{"formula": "InAc₂Rb₃O₆", "sg": "C2/m", "xc": "DFT-HSE06", "calculated bandgap energy [eV]": 3.58}
{"formula": "ZnCu₃Ca₃", "sg": "C2/m", "xc": "DFT-r2SCAN", "plasma frequency [eV]": 3.67, "rms Fermi velocity ⟨v_F²⟩^(1/2) [×10⁵ m/s]": 4.80, "bulk resistivity × electron mean free path [×10⁻¹⁶ Ω m²]": 18.9, "smallest intraband plasma frequency [eV]": 2.77, "max. plasma freq. [eV]": 4.25, "best-axis ρλ [×10⁻¹⁶ Ω m²]": 15.1}
{"formula": "Ca2YbCu2O4Cl2", "sg": "I4/mmm", "xc": "r2SCAN+U", "formation enthalpy [eV atom⁻¹]": -2.31}
{"formula": "GaNi₈As₂", "sg": "Immm", "xc": "DFT-r2SCAN", "average atomic basin volume of nickel from Bader analysis [Å^3]": 11.0, "average atomic basin volume of gallium from Bader analysis [Å^3]": 11.2, "average atomic basin volume of arsenic from Bader analysis [Å^3]": 14.3}
{"formula": "Hf₃Y₅N₈", "sg": "R3̄m", "xc": "DFT-r2SCAN", "hyperbolic spectral bandwidth Δ(ħω) [eV]": 0.00, "average interband ε₂ between 800 and 2500 nm": 2.0}
{"formula": "UHgTl₂Br₆", "sg": "P1", "xc": "r2SCAN+U", "NV (300 K) [cm^-3]": 1.9e+20, "spacing between the uppermost valence band and the next one of like spin [eV]": 0.01, "ΔE to VB top of opposite spin [eV]": 0.24}
{"formula": "Al₈Cu₄Sr", "sg": "I4/mmm", "xc": "DFT-r2SCAN", "bulk elastic modulus [GPa]": 100}
{"formula": "CoSn2O5", "sg": "Cmcm", "xc": "r2SCAN+U", "mh* along c [m_0]": 2.5, "hole effective mass along [010] [m_0]": 7.6, "a-axis hole mass mh,a [m_0]": 23}
{"formula": "ZrEr₂Rb₂S₆", "sg": "C2/m", "xc": "r2SCAN+rVV10 shifted to the HSE06 gap", "remark": "4f levels left out", "threshold energy for direct absorption of 1 per micrometer [eV]": 3.42, "calculated blueshift of the absorption onset from the bandgap [eV]": 0.65, "threshold energy for direct absorption of 10 per micrometer [eV]": 3.57, "optical absorption coefficient for vertical transitions at a wavelength of 589 nm [per μm]": 0.00, "limiting efficiency of a 0.5-micrometre-thick solar cell based on the direct absorption spectrum [%]": 1.4}
{"formula": "AlGaAg₂Y₄", "sg": "R3̄m", "xc": "DFT-r2SCAN", "elastic constant C11 [GPa]": 120, "elastic constant C12 [GPa]": 51.5, "elastic constant C13 [GPa]": 43.7, "elastic constant C33 [GPa]": 125, "elastic constant C44 [GPa]": 31.8, "elastic constant C14 [GPa]": -5.3}
{"formula": "Na2PtS2", "sg": "Cmc21", "xc": "DFT-r2SCAN", "electron effective mass me* along the a direction [m_0]": 0.28, "electron effective mass me* along the c direction [m_0]": 1.5, "electron effective mass me* along the b direction [m_0]": 5.3}
{"formula": "C34H28N4", "sg": "C2/m", "xc": "r2SCAN+rVV10", "conduction-band density-of-states effective mass [m_0]": 9.8, "effective density of states for electrons at room temperature [cm^-3]": 7.7e+20, "E_CB2 − E_CB1 [eV]": 0.81, "valence-band hole effective mass [m_0]": 24, "m*_DOS,h [m_0]": 10, "NV (300 K) [cm^-3]": 8.5e+20}